DFT results

Compound	Space group	Case	Functional	Lattice constant a [Å]	Density [g/cm³]	Mean distance to the nearest neighbour [Å]	Shortest distance from Ni to its first shell of neighbours [Å]	Longest distance from Ni to its first shell of neighbours [Å]	Strain normal to the (111) plane [%]
MnRhNiSn	F-43m	(111) in-plane biaxial strain of +2%	PBEsol	6.166	9.505	2.595	2.580	2.700	-1.380